- Y2AlInN4 (space group R3m): MACE-MPA-0+D3(BJ) (machine-learned potential) energy of formation -1.10 eV/atom
- InSn (space group #194): r2SCAN energy of formation 0.12 eV/atom
- Ti4Co7Ge6 (space group #229): AM05 (remark: doubtful: it includes the strain energy of another functional's geometry) energy of formation -0.60 eV/atom
- HfWO5 (space group Pmc21): PW91 (remark: doubtful: it includes the strain energy of another functional's geometry) energy of formation -2.66 eV/atom
- Hf2N2O (space group #15): MACE-MPA-0 (machine-learned potential) energy of formation -2.29 eV/atom
- HfZr2TiO8 (space group #115): SevenNet-l3i5 (machine-learned potential) energy of formation -3.22 eV/atom
- La7Pd3 (space group P63mc): AM05 (remark: doubtful: it includes the strain energy of another functional's geometry) energy of formation -0.45 eV/atom
- inverse spinel Mg2TiO4 (space group #74): PBE energy of formation -2.90 eV/atom; vs measured: Mg2TiO4 (Fd-3m): formation enthalpy -2164 kJ/mol (298 K)
- InGaAl2S6 (space group Cm): vdW-DF-cx (remark: doubtful: it includes the strain energy of another functional's geometry) energy of formation -0.95 eV/atom
- MnFePtNi5 (space group #74): PBEsol energy of formation -0.13 eV/atom
- Ga5As4Sb (space group I-4m2): r2SCAN (remark: doubtful: it includes the strain energy of another functional's geometry) energy of formation -0.39 eV/atom
- TiTe2 (space group #227): SevenNet-l3i5 (machine-learned potential) energy of formation -0.70 eV/atom; vs measured: TiTe2 (P-3m1): formation enthalpy -50.9 kcal/mol, or -0.736 eV/atom
- ScTaO4 (space group #115): LDA energy of formation -3.45 eV/atom
- Li2AuBi (space group F-43m): r2SCAN+SOC energy of formation -0.45 eV/atom
- CdMn2Te3 (space group #164): PBE energy of formation -0.16 eV/atom
- Sc2GaN3 (space group I4/mmm): WC (remark: doubtful: it includes the strain energy of another functional's geometry) energy of formation -1.62 eV/atom
- NiRu3Si8 (space group Pm-3m): PBE energy of formation -0.29 eV/atom
- Cu2PtNi (space group #156): PBE energy of formation 0.00 eV/atom
- Ga2AlP3 (space group R3): PET-OMat-S (machine-learned potential) energy of formation -0.48 eV/atom
- ZnHfO3 (space group #161): MACE-MPA-0+D3(BJ) (machine-learned potential) energy of formation -2.84 eV/atom
- Hf2ZrSnO8 (space group #25): PBEsol energy of formation -3.11 eV/atom
- Sc2GaAlN4 (space group #44): PET-OMat-S (machine-learned potential) energy of formation -1.21 eV/atom
- Ag2CuIn (space group #25): r2SCAN energy of formation 0.02 eV/atom
- CoTiO2Br2, two-dimensional (2D) nanosheet: RPBE (remark: doubtful: it includes the strain energy of another functional's geometry) energy of formation -1.44 eV/atom